Calculated properties

Calculations on monoclinic GeSiSe$_3$ [C2/m] with r2SCAN, of the electrons alone, at long wavelengths yield a birefringence of 0.362 and a refractive index of 2.683.

With r2SCAN, we obtain for the (10$\bar{1}$0) surface of trigonal potassium fluorogermanate (K$_2$GeF$_6$) [P$\bar{3}$m1] a surface energy of 0.3 J/m2.

With r2SCAN+rVV10, we obtain for hexagonal Al$_3$BC$_3$ [P6$_3$/mmc] an energy of formation of -0.2 eV/atom.

Calculations on the (10$\bar{1}$1) surface of rhombohedral BiSn$_2$Ga [R3m] with r2SCAN yield a surface energy of 0.7 J/m2.

Calculations on the (20-21) surface of ScRu6P4 [P-6m2] with r2SCAN yield a surface energy of 2.0 J/m2.

With r2SCANh, we obtain for monoclinic Sr$_2$P$_2$S$_6$ [P2$_1$/c] a volume of 24 Å³/atom.

With PBEsol, we obtain for C15 Fe$_2$Zr [Fd$\bar{3}$m] a mean spin polarisation of a current that phonons alone scatter of 38 %, a largest spin polarisation along any direction of a current that phonons alone scatter of 38 %, a size of the mean spin polarisation of a current that phonons alone scatter of 38 % and a phonon-limited resistivity at 300 K along the best direction of 25.85 μΩ cm.

Calculations on hexagonal GaBa$_3$N$_3$ [P6$_3$/m] with ensemble Monte Carlo (on r2SCAN's valleys corrected by HSE06) yield a maximum drift velocity of electrons of 1.65 10⁷ cm/s, a field at which electrons reach 90% of their maximum velocity of 100 kV/cm, an electron mobility along the field by Monte Carlo of 280 cm²/(V s) and a mean velocity of electrons over their first 50 nm at 300 kV/cm of 1.74 10⁷ cm/s.

With AMSET without the carriers' screening of phonons (r2SCAN's bands fitted to HSE06's, with spin-orbit coupling), we obtain for trigonal GaInAg$_2$O$_4$ [P$\bar{3}$m1] a share of polar phonons in the pure crystal's scattering of holes at 600 K of 75 %, a ratio of the best axis's peak power factor with holes at 600 K by AMSET to the worst axis's at that doping of 2.0, a peak power factor with holes at 600 K by AMSET along the best axis of 20.4 μW/(cm K²), a conductivity with 10¹⁹ holes per cm³ at 600 K by AMSET of 4 S/cm and a mobility with 10¹⁹ holes per cm³ at 600 K by AMSET of 3 cm²/(V s).

Calculations on trigonal Ni$_2$Se$_3$ [P$\bar{3}$1c] with G₀W₀@r2SCAN yield a lifetime of electrons at 2 eV by G0W0 of 2.3 fs, an inelastic mean free path of electrons at 2 eV by G0W0 of 0.6 nm, an inelastic mean free path of electrons at 5 eV by G0W0 of 1.5 nm, a lifetime of holes at 2 eV by G0W0 of 4.7 fs and an inelastic mean free path of holes at 2 eV by G0W0 of 0.39 nm.

With r2SCAN, from the Fermi surface, we obtain for orthorhombic Al$_3$AuY$_3$ [Cmcm] a mean plasma frequency of 2.49 eV.

Calculations on orthorhombic TlTi$_3$N [Cmcm] with Eliashberg theory (on r2SCAN's linear response, with PBEsol's spin-orbit correction) yield a Sommerfeld coefficient γ in r2SCAN, with any correction for spin-orbit coupling of 11.33 mJ/(mol K²), a superconducting temperature by anisotropic Eliashberg theory in r2SCAN, with any correction for spin-orbit coupling of 0.5 K, an electron-phonon coupling λ of 0.40, a superconducting temperature by isotropic Eliashberg theory of 0.4 K, a London penetration depth without defects in r2SCAN, with any correction for spin-orbit coupling of 76 nm and a coherence length without defects in r2SCAN, with any correction for spin-orbit coupling of 653 nm.